crystal & space group & functional & result \\
\hline
Na$_4$AsO$_5$H & Pnma & r²SCAN & rms displacement at 298 K (Na, a) 0.135 Å; rms displacement at 298 K (Na, b) 0.130 Å; rms displacement at 298 K (Na, c) 0.130 Å; rms displacement at 298 K (H, a) 0.197 Å; rms displacement at 298 K (H, b) 0.216 Å; rms displacement at 298 K (H, c) 0.151 Å \\
BaCuCO$_3$F$_2$ & P6$_3$/m & r²SCAN & rms displacement at 298 K (O, c) 0.119 Å; rms displacement at 298 K (O, perpendicular to c) 0.087 Å; rms displacement at 298 K (F, c) 0.093 Å; rms displacement at 298 K (F, perpendicular to c) 0.131 Å \\
PtNiO$_4$ & Cmmm & r²SCAN+U & rms displacement at 298 K (Ni, a) 0.058 Å; rms displacement at 298 K (Ni, b) 0.067 Å; rms displacement at 298 K (Ni, c) 0.053 Å; rms displacement at 298 K (Pt, a) 0.050 Å; rms displacement at 298 K (Pt, b) 0.054 Å; rms displacement at 298 K (Pt, c) 0.044 Å \\
SrLaFeSnO6 & Pc & r²SCAN+U & rms displacement at 298 K (O, a) 0.082 Å; rms displacement at 298 K (O, b) 0.087 Å; rms displacement at 298 K (O, c) 0.084 Å \\
Ga$_2$SeS$_2$ & Cc & r²SCAN & rms displacement at 298 K (Ga, a) 0.107 Å; rms displacement at 298 K (Ga, b) 0.105 Å; rms displacement at 298 K (Ga, c) 0.100 Å; rms displacement at 298 K (Se, a) 0.108 Å; rms displacement at 298 K (Se, b) 0.099 Å; rms displacement at 298 K (Se, c) 0.095 Å \\
InZnAsTe & R3m & r²SCAN+rVV10 & rms displacement at 298 K (Zn, c) 0.121 Å; rms displacement at 298 K (Zn, perpendicular to c) 0.126 Å; rms displacement at 298 K (In, c) 0.117 Å; rms displacement at 298 K (In, perpendicular to c) 0.113 Å; rms displacement at 298 K (As, c) 0.108 Å; rms displacement at 298 K (As, perpendicular to c) 0.105 Å \\
Mn2GeSe4 & I-42m & r²SCAN+rVV10 & rms displacement at 298 K (Mn, c) 0.131 Å; rms displacement at 298 K (Mn, perpendicular to c) 0.132 Å; rms displacement at 298 K (Ge, c) 0.107 Å; rms displacement at 298 K (Ge, perpendicular to c) 0.121 Å; rms displacement at 298 K (Se, c) 0.133 Å; rms displacement at 298 K (Se, perpendicular to c) 0.124 Å \\
In$_6$Ba$_4$O$_{13}$ & Iba2 & r²SCAN & rms displacement at 298 K (O, a) 0.104 Å; rms displacement at 298 K (O, b) 0.098 Å; rms displacement at 298 K (O, c) 0.100 Å \\